Calculated properties

reaction AlCpCl2* → AlCl2* + (Cp)* on Al/Cu-terminated η2-CuAl(001) (axes b < c < a)
functional: rev-vdW-DF2
remark: this method puts whole depositions too far uphill
reaction energy at infinite separation of the adsorbed species: 0.10 eV

splitting of surface-bound Ni(CH3N(CH2)CH2CH2N(CH3)CH3)Cl2 into NiCl2 and CH3N(CH2)CH2CH2N(CH3)CH3 adsorbates on the aluminum/nickel-terminated (110) face of NiAl
functional: rev-vdW-DF2
remark: this method puts whole depositions too far uphill
reaction energy at infinite separation of the adsorbed species: -0.08 eV

otherwise unpassivated Ge(001)-(2×1), reaction GeCl3* → GeCl2* + Cl* (decomposition of an adsorbed fragment; the group's Cl moves to a surface Ge atom that is two bonds from its site, and its Ge atom bonds to a surface Ge atom that is bonded to its site) at neighbouring atoms of two dimers in one row (Ge-GeCl3 and Ge-Cl), 2.56 nm² supercell
functional: r2SCAN+rVV10
remark: not checked against measurements; other bonds change too; the surface rearranged as it relaxed
reaction energy (ΔE_rxn): 0.14 eV

the reaction CH3C(CH)O* → CH3CO* + CH* on Pt(111)
functional: r2SCAN+rVV10//rev-vdW-DF2
remark: not checked against measurements
reaction energy at infinite separation of the adsorbed species: -0.71 eV

GeSe with an amorphous structure, reaction Ge-Se + HF → Ge-F + H-Se of one molecule with one Ge-Se bond, site selected as typical, Ge–Se distance 2.4 Å, first shell of 4 Se for the attacked Ge and 2 Ge for the leaving Se, Ge–Se–Ge = 98°
functional: r2SCAN+rVV10
remark: this method missed its lab check on reaction energies; a learned potential made the glass
ΔEr with respect to the isolated gas molecule and the empty glass host (exothermic if < 0): 0.68 eV

the reaction Al(CH3)Cl* → Al(CH3)* + Cl* on Al-terminated Ni2Al3(10-11)
functional: optB88-vdW//rev-vdW-DF2
remark: this method puts whole depositions too far uphill
reaction energy at infinite separation of the adsorbed species: -0.46 eV

CaMgSi2O6 with an amorphous structure, reaction Ca-O + HF → Ca-F + H-O of one molecule with one Ca-O bond, representative site with a 2.36 Å Ca–O bond, target Ca bound to 6 O, leaving O bound to 1 Si, 1 Mg and 1 Ca inclined at 104° and 129° to the bond
functional: r2SCAN on r2SCAN+rVV10 geometries
remark: the same calculation in r2SCAN+rVV10 missed its lab check on reaction energies; a learned potential made the glass; other bonds change too; the search is unsure in glasses with a metal; the attacked bond doesn't fully break
ΔEr with respect to the isolated gas molecule and the empty glass host (exothermic if < 0): -0.07 eV

reaction Mo(CH3C(CH2)(CH3)N)((CH3)3CN)(N(CH3)2)2* → Mo((CH3)3CN)(N(CH3)2)2* + CH3C(CH2)(CH3)N* on Mo/N-terminated β-Mo2N(001)
functional: optB88-vdW//rev-vdW-DF2
remark: this method puts whole depositions too far uphill
reaction energy at infinite separation of the adsorbed species: 0.11 eV

the reaction Al(hfac)(CH3)2* → Al(CH3)2* + hfac* on Rh(211), hfac: hexafluoroacetylacetonate
functional: rev-vdW-DF2
remark: this method puts whole depositions too far uphill
reaction energy at infinite separation of the adsorbed species: 0.20 eV

reaction Cu(hfac)* → Cu* + hfac* on Al/Cu-terminated θ-CuAl2(101), hfac: hexafluoroacetylacetonate
functional: RPBE//rev-vdW-DF2
remark: this method puts whole depositions too far uphill; the surface itself rearranges
reaction energy at infinite separation of the adsorbed species: 0.24 eV

InGaZnO4 with an amorphous structure, reaction In-O + HF → In-F + H-O of one molecule with one In-O bond, lowest among the bonds of this kind examined
functional: r2SCAN on r2SCAN+rVV10 geometries
remark: the same calculation in r2SCAN+rVV10 missed its lab check on reaction energies; a learned potential made the glass; the search is unsure in glasses with a metal; the attacked bond doesn't fully break
ΔEr with respect to the isolated gas molecule and the empty glass host (exothermic if < 0): -1.11 eV

AlN(10-10) with every surface Al capped by one NH2 and every surface N by one H, reaction N-AlCl2* + NH3 + NH3 → N-AlCl(NH2)* + NH3·HCl (co-reactant's ligand exchange; following N-H* + AlCl3 → N-AlCl2* + HCl; the grafted Al is bonded to one N and two NH2 of the surface), cell area 0.93 nm²
functional: RPBE//r2SCAN+rVV10
remark: not checked against measurements; other bonds change too
relative energy of the adsorbed product state before desorption (separated reactants = 0): 0.46 eV

dissociation of SiH3F* into SiH2F* and H* on the Si-terminated HfSi(210) surface (lattice parameters b < c < a)
functional: RPBE//rev-vdW-DF2
remark: not checked against measurements
reaction energy at infinite separation of the adsorbed species: 0.25 eV

reaction Hf(NH3)CpCl* → HfCpCl* + NH3* on Hf/N-terminated HfN(100)
functional: r2SCAN+rVV10//rev-vdW-DF2
remark: this method puts whole depositions too far uphill
reaction energy at infinite separation of the adsorbed species: -0.72 eV

Si0.5Ge0.5(100)-2×1 capped with one Cl per dimer atom, etch step (*Si)2(*SiCl)GeCl + Cl(g) → (*Si)(*SiCl)GeCl2 + *Si• (Cl• breaking the Ge-Si back bond, from the Ge side), Ge site with initial d(Ge–Cl) = 2.16 Å and d(Ge–Si) = 2.40, 2.41, 2.46 Å, 1.22 nm² supercell
functional: RPBE//r2SCAN+rVV10
remark: not checked against measurements; its electronic state is in doubt; one random arrangement of the alloy; without the halogen atom's spin-orbit coupling
reaction energy relative to the separated reactants: -0.59 eV

CH3CH* + O* → CH2CH* + OH* step on the (100) surface of Ir
functional: r2SCAN+rVV10//rev-vdW-DF2
remark: not checked against measurements
reaction energy at infinite separation of the adsorbed species: -0.68 eV

dissociation of adsorbed Al(CH3)2ClF into Al(CH3)2Cl* and F* on Al-terminated ZrAl3(110) (D0₂₃ structure)
functional: RPBE//rev-vdW-DF2
remark: this method puts whole depositions too far uphill
reaction energy at infinite separation of the adsorbed species: 0.34 eV

cyclo[CH(SiI)CHCHCHCH]* -> (Cp)* + SiI* on Co/Si-terminated CoSi2(110)
functional: optB88-vdW//rev-vdW-DF2
remark: not checked against measurements
reaction energy at infinite separation of the adsorbed species: -0.32 eV

fluorinated anatase TiO2(101), with 5.2 terminal F and 5.2 bridging F per nm², etch step *TiF2 + *O + HF(g) + H2O(g) → *TiF2-F + *O-H + H2O(g), where F is shared with Ti (HF splitting its H-F bond over TiF2 and O, with H2O as the proton's relay), 1.16 nm² supercell
functional: ωB97M-V//r2SCAN+rVV10
remark: not checked against measurements; the product is barely a minimum
reaction energy with products still adsorbed, relative to the separated reactants: -0.03 eV
product desorption energy: 0.63 eV

reaction TaCp2(NH)* → TaCp(NH)* + (Cp)* on N-terminated ε-TaN(10-11)
functional: RPBE//rev-vdW-DF2
remark: this method puts whole depositions too far uphill
reaction energy at infinite separation of the adsorbed species: -0.75 eV

the reaction SiH3CH3* → SiH2CH3* + H* on Si-terminated IrSi(011) (axes b < a < c) precovered with 4.4 PF3 per nm², 1.57 nm² cell
functional: rev-vdW-DF2
remark: not checked against measurements
reaction energy at infinite separation of the adsorbed species: -0.64 eV

CH2N* → CH2* + N* on Si/Ti-terminated Ti5Si3(0001)
functional: rev-vdW-DF2
remark: not checked against measurements; the program warned about an electronic state; an adsorbed atom has sunk below the surface
reaction energy at infinite separation of the adsorbed species: -2.89 eV

TiSi2O6 with an amorphous structure, reaction Ti-O + NH3 → Ti-NH2 + H-O of one molecule with one Ti-O bond, at a typical 1.93 Å bond making Ti–O–Ti angles of 92° and 128°, target Ti bonded to 5 O, leaving O to 3 Ti
functional: rev-vdW-DF2 on r2SCAN+rVV10 geometries
remark: the same calculation in r2SCAN+rVV10 missed its lab check on reaction energies; a learned potential made the glass; other bonds change too; the search is unsure in glasses with a metal
ΔEr with respect to the isolated gas molecule and the empty glass host (exothermic if < 0): 0.53 eV

the reaction SiHBr3* → SiHBr2* + Br* on Si/Ti-terminated C54-TiSi2(131) (axes a < b < c)
functional: optB88-vdW//rev-vdW-DF2
remark: not checked against measurements
reaction energy at infinite separation of the adsorbed species: -2.32 eV

otherwise H-covered 3C-SiC(001)-2×1, reaction SiH2(g) → SiH2* (addition to dangling bonds; one Si atom bonds to the bare site) at a bare Si atom, with an H-terminated Si neighbour, 1.52 nm² supercell
functional: rev-vdW-DF2//r2SCAN+rVV10
remark: not checked against measurements; a structure isn't fully relaxed
reaction energy from separated reactants to product: -2.45 eV

BPSG dielectric containing three boron and two phosphorus atoms per 14 silicon atoms (represented by Si28B6P4O75), reaction B-O + CH3OH → B-OCH3 + H-O of one molecule with one B-O bond, arithmetic mean across 3 typical bonds
functional: rev-vdW-DF2 on r2SCAN+rVV10 geometries
remark: the same calculation in r2SCAN+rVV10 missed its lab check on reaction energies; the glass is a bond-switching model; at some sites the attacked bond doesn't fully break; at some sites the energy may include a settling of the glass
ΔEr with respect to the isolated gas molecule and the empty glass host (exothermic if < 0): 0.07 eV

reaction Ni(Me-amd)* → Ni* + Me-amd* on Ni/Si-terminated NiSi(010) (axes b < a < c), Me-amd: N,N'-dimethylacetamidinate
functional: rev-vdW-DF2
remark: this method puts whole depositions too far uphill
reaction energy at infinite separation of the adsorbed species: -0.24 eV

surface reaction SiCl2(a) → SiCl(a) + Cl(a) on the Si termination of Mo3Si(110) in the presence of 14.8 preadsorbed Si atoms per nm², supercell area of 1.35 nm²
functional: RPBE//rev-vdW-DF2
remark: not checked against measurements; an adsorbed state may be short-lived; the surface itself rearranges; the layer rearranges into a higher form than its reference, and a lower one may exist; the layer has a lower arrangement that the search missed
reaction energy at infinite separation of the adsorbed species: -0.09 eV

hydroxylated m-ZrO2(-111) slab carrying 4.5 bridging OH groups per square nanometre, reaction O-Zr(NEt2)3* + H2O → O-Zr(NEt2)2(OH)* + HNEt2 (co-reactant's ligand exchange; following O-H* + Zr(NEt2)4 → O-Zr(NEt2)3* + HNEt2; the grafted Zr is bonded to two O of the surface), cell area 1.33 nm²
functional: r2SCAN+rVV10
remark: not checked against measurements; other bonds change too
overall reaction energy ΔE (isolated reactants → isolated products): -1.01 eV
relative energy of the adsorbed product state before desorption (separated reactants = 0): -0.96 eV

clean tetragonal SrTiO3(001) with TiO2 as the outermost layer, etch step CCl4(g) → CCl3 (on 2 Ti) + Cl (on 1 Ti), where the CCl3 is held only through its Cl, with no bond from its C to the surface (CCl4 breaking its C-Cl bond), 1.21 nm² supercell
functional: HSE06-D3(BJ)//r2SCAN+rVV10
remark: not checked against measurements; its electronic state is in doubt
reaction energy relative to the separated reactants: 0.83 eV

(0001) face of beta-Si3N4 carrying 6.0 NH2 and 6.0 NH groups per square nanometer, etch step (*N)2(*NH)Si(SH) + HCl(g) → (*N)2(*NH)SiCl + H2S(g) (HCl replacing SH), cell area 1.50 nm²
functional: rev-vdW-DF2//r2SCAN+rVV10
remark: not checked against measurements
overall reaction energy (isolated reactants to isolated products): -0.33 eV
relative energy of the adsorbed product state (separated reactants = 0): -0.59 eV
desorption energy of the gas-phase product: 0.26 eV

Si36O75H6 model of amorphous SiO2 with a 1:6 OH-to-Si ratio, reaction Si-OH + CH3OH → Si-OCH3 + H2O of one molecule with one Si-OH bond, one site selected for a low-lying product, d(Si–O) = 1.62 Å, ∠Si–O–H = 115°, attacked Si with 4 O neighbors, leaving O with 1 H and 1 Si
functional: rev-vdW-DF2 on r2SCAN+rVV10 geometries
remark: the same calculation in r2SCAN+rVV10 missed its lab check on reaction energies; the glass is a bond-switching model
E(reacted glass) + E(gas-phase by-product) − E(pristine glass) − E(gas-phase reactant): -0.19 eV